First-principles data

Compound	Space group	Functional	Result
VNi2Ir	I-4m2	DFT (r2SCAN)	ε″ (interband, 3 eV) 23; ε″ (interband, 5 eV) 7.2
C12H18F4O6	P2_12_12	r2SCAN+rVV10 shifted to the HSE06 gap	RI at 589 nm (along a) 1.54; b-axis refractive index at 589 nm 1.52; c-axis refractive index at 589 nm 1.54
NaTiSn(PO4)3	R3c	DFT (r2SCAN)	principal component of the electric field gradient at the sodium site -1.00 ×10²¹ V/m²; asymmetry parameter η of the Na EFG tensor 0.00; magnitude of e²qQ/h at the Na site 2.50 MHz; highest nuclear quadrupole resonance frequency of sodium 1.25 MHz; principal component of the electric field gradient at the titanium site -0.51 ×10²¹ V/m²; asymmetry parameter η of the Ti EFG tensor 0.00
Cu3AgZn2	C2/m	DFT (r2SCAN)	CIELAB lightness L* 90; CIE 1976 a* coordinate 7; colour coordinate b* 24; C* (CIELAB color) 25
CaPd6Sn6	Immm	DFT (r2SCAN)	resistivity–mean free path product along the worst axis 35.3 ×10⁻¹⁶ Ω m²
CaScZn2	P4/mmm	DFT (r2SCAN)	magnitude of e²qQ/h at the Sc site 12.4 MHz; highest nuclear quadrupole resonance frequency of scandium 2.66 MHz; principal component of the electric field gradient at the zinc site -0.54 ×10²¹ V/m²; asymmetry parameter η of the Zn EFG tensor 0.00; magnitude of e²qQ/h at the Zn site 1.61 MHz; highest nuclear quadrupole resonance frequency of zinc 0.482 MHz
TiWSi	Pnma	DFT (r2SCAN)	unscreened Drude plasma energy 3.34 eV; unscreened plasma energy (minimum over polarisation directions) 2.92 eV; lowest plasmon energy 21.12 eV; solar absorptance α_s (opaque) 44 %; daylight transmittance of a 10 nm film 19 %; width of the photon-energy range with hyperbolic dispersion 0.00 eV
Fr3YS3	C2/m	r2SCAN+rVV10	energy above the hull (EAH) 59 meV per atom; crystal density 4.91 g/cm³; SOC-corrected formation energy -1.670 eV/atom